La2IrZn5 (Cmcm) | r²SCAN | ρλ figure of merit along the worst transport axis: 31.9 ×10⁻¹⁶ Ω m²